Calculated properties

adsorbed Bi monomer at a type-B step (triangular microfacet) on Zn(0001) by transition-state theory on PBEsol with r2SCAN+rVV10's prefactor (remark: the same calculation in r2SCAN+rVV10 missed its lab check on barriers; the adatom is metastable, as it's lower once it enters or rearranges the surface; only a scale, as the barrier is under 3 kT) -> intralayer hop rate per path on the terrace, 25 °C 1.7e+11 s⁻¹, intralayer hop rate per path on the terrace, 100 °C 2.6e+11 s⁻¹, intralayer hop rate per path on the terrace, 250 °C 4.1e+11 s⁻¹, intralayer hop rate per path on the terrace, 400 °C 5.2e+11 s⁻¹
beta-Ga2O3 (C2/m), Be on Ga's site next to Cl on O's site, charge +2, on the O site with 3 Ga at 1.84 to 1.94 Å and the Ga site with 4 O at 1.84 to 1.87 Å by r²SCAN (remark: the ground state's spin is unsure) -> Q_O (Bader, single atom at r = 3.0 Å from the defect centre) -1.28 e, Q_Ga (Bader, single atom at r = 3.2 Å from the defect centre) 1.96 e, Q_O (Bader, single atom at r = 3.3 Å from the defect centre) -1.29 e, Q_Ga (Bader, single atom at r = 3.4 Å from the defect centre) 1.94 e, Q_O (Bader, single atom at r = 3.8 Å from the defect centre) -1.30 e, Q_O (Bader, single atom at r = 3.9 Å from the defect centre) -1.30 e
AlN, scandium-zirconium pair (Sc_{Al}–Zr_{Al}), charge 0, spin 1/2, about C1 symmetry, nucleus: Al with 4 N at 1.86 to 1.91 Å, 3.08 Å from the atom with the most spin by PBEsol on HSE06 geometries (remark: the isotropic part lacks core polarization) -> ²⁷Al isotropic hyperfine coupling constant 7.25 MHz, ²⁷Al anisotropic hyperfine constant b (A∥ = a + 2b) 4.02 MHz
ZnO, sulfur-on-oxygen substitution (S_{O}), charge +1, spin 1/2, about C1 symmetry, nucleus: O with 4 Zn at 1.96 to 1.98 Å, 3.24 Å from the atom with the most spin by HSE (remark: this charge is never the stable one; not fully relaxed; probably depends on the cell's size; sensitive to the k-mesh; rough, as it's sensitive to the k-mesh) -> a_iso(¹⁷O) -2.48 MHz, anisotropic ¹⁷O hyperfine coupling constant b (A∥ = a + 2b) -5.59 MHz
amorphous phase of In-Ga-Zn-O with 4:1:1 cation stoichiometry, O atom (bonded to 3 In and 1 Zn; 3.29 Å from the defect) at an O vacancy holding one H (charge +1; as H on metal; the missing O was bonded to 3 In; nearest metals In at 2.1 Å, In at 2.2 Å, In at 2.2 Å, In at 3.0 Å and In at 3.5 Å) by LAK on r2SCAN geometries (remark: such values missed their lab check; a learned potential made the glass) -> NQCC C_Q for ¹⁷O -2.78 MHz
polar Pca2₁ Hf₀.₅Zr₀.₅O₂ with cation-site fractions of 3.12% La and 3.12% P, mechanically free, single Hf₁₅Zr₁₅LaPO₆₄ SQS, monodomain, long axis as 1, polarization as 3, sign of P taken from the fluorite reference by GGA-PBEsol (remark: not checked against measurements) -> piezoelectric coefficient e33 -1.24 C/m², piezoelectric coefficient e31 -1.56 C/m², piezoelectric coefficient e32 -1.40 C/m², piezoelectric coefficient e15 -0.14 C/m², piezoelectric coefficient e24 0.73 C/m²
alpha-Al₂O₃, yttrium-hydrogen pair (Y_{Al}–Hᵢ), charge 0, spin 1/2, about C1 symmetry, nucleus: O with 4 Al at 1.86 to 1.98 Å and 1 H at 2.01 Å, 2.01 Å from the atom with the most spin by HSE (remark: this charge is never the stable one) -> a_iso(¹⁷O) -42.7 MHz, anisotropic ¹⁷O hyperfine coupling constant b (A∥ = a + 2b) -10.3 MHz, oxygen-17 quadrupole coupling constant (QCC) 2.31 MHz, η_Q 0.55, integrated spin magnetization in the atom's Voronoi volume 0.056 electrons, atomic s spin population ρ_s (PAW sphere) 0.005 electrons
polar Pca2₁ Hf₀.₅Zr₀.₅O₂ with cation-site fractions of 6.25% Y and 3.12% W, cell relaxed to zero stress, single Zr₁₅Hf₁₄Y₂WO₆₄ SQS, all units switched together through Pbcm, oxygen penetrating the cation planes by GGA-PBEsol (remark: the same calculation in r2SCAN+rVV10 missed its lab check; real films switch at far lower fields) -> ideal coercive field from the steepest point of the switching energy profile, forward 16.7 MV/cm, intrinsic coercive field from the maximum slope of the switching path, backward 16.4 MV/cm
RuAl(110) (clean surface), Ni atom (bonded to 4 C, and to 2 Al and 2 Ru of the surface) of intact adsorbed NiCp2, areal coverage of 1.00 per square nanometer by r2SCAN+rVV10 (remark: partly dissociated, with a bond stretched by over 18%) -> d_min(Ni–C) 2.01 Å, longest Ni–C bond length 2.20 Å, shortest Ni–Al bond length to the surface 2.33 Å, longest adsorbate–surface Ni–Al bond 2.42 Å, shortest Ni–Ru bond length to the surface 2.57 Å, longest adsorbate–surface Ni–Ru bond 2.61 Å
rutile SnO₂ (#136), sulfur-on-oxygen substitution (S_{O}), M_tot = 1 μ_B at q = +5, M_tot = 0 μ_B at q = +4 by HSE (remark: one charge is never the lowest (negative U); the same atoms are lower as another defect; it has rearranged away from the named sites; an unsure charge correction) -> mass-weighted displacement ΔQ between charge states +5 and +4 7.29 amu^½ Å, largest atom displacement on changing charge state, +5/+4 0.55 Å
O vacancy in amorphous In–Ga–Zn–O with a cation ratio In:Ga:Zn of 2:1:3, site-averaged by DD-PBE0 (remark: a learned potential made the glass; not checked against measurements) -> minimum single-hop barrier for vacancy migration, q = +2 0.61 eV
Ga on Al's site near the interface of Al2O3 on GaN(0001), 4.8 Å into the amorphous Al2O3 from interface 1, the Ga face, (0001), of GaN against Al2O3, at a site bonded to 4 O by HSE (remark: one site in one model) -> spin-only total magnetic moment of the supercell, charge state 0 0.00 μB, shortest interatomic distance from the Ga atom to a bonded neighbour, O, charge state 0 1.813 Å, IAO charge of the Ga atom, charge state 0 1.20 e
4H-decorated Si vacancy near the Si₃N₄/Si(001) interface, in the silicon, 1.2 Å away from interface 1 by r²SCAN (remark: one site in one model; includes a wider rearrangement of the stack; its rebonding leaves an atom further out short of a bond; not checked against measurements) -> binding energy of 4 H relative to free atoms (positive = bound), in charge state 0 before and after 11.34 eV, energy gained on binding 4 isolated hydrogen atoms, Fermi level at the VBM of Si 11.34 eV
CH₂OH adsorbed on the Ru(10-15) surface with 1.8 preadsorbed acetylacetonate ligands per nm², 1.69 nm² cell, acac: acetylacetonate by rev-vdW-DF2 (remark: this method missed its lab check on clean surfaces; the clean surface's cell may differ in width) -> adsorption energy relative to that on the clean surface (positive = destabilized) -0.18 eV
amorphous phase of In-Ga-Zn-O with 3:2:1 cation stoichiometry, Zn atom (bonded to 4 O; 3.92 Å from the defect) at interstitial H (charge -1; as a hydroxyl; nearest metals Ga at 2.5 Å, In at 2.6 Å, Zn at 2.6 Å, Zn at 3.0 Å and In at 3.1 Å) by LAK on r2SCAN geometries (remark: such values missed their lab check; a learned potential made the glass; it may ionize in a larger cell; metals trap two of the electrons, and in HSE06 such forms are almost never as stable as charge +1; includes a lasting rearrangement of the glass) -> ⁶⁷Zn quadrupole coupling constant (C_Q) -21.8 MHz
elementary step SiH₂Cl₂* → SiHCl₂* + H* on CoSi(100) (Co/Si termination, Si precoverage 13.7 nm⁻²), surface cell area 1.17 nm² by rev-vdW-DF2 -> TS Si···H distance (bond cleavage) 1.61 Å, ν‡ (magnitude of the imaginary frequency, fixed slab) 256 cm-1, transition-state net Bader charge of the adsorbate -0.28 e, ZPE difference between transition state and initial state -0.08 eV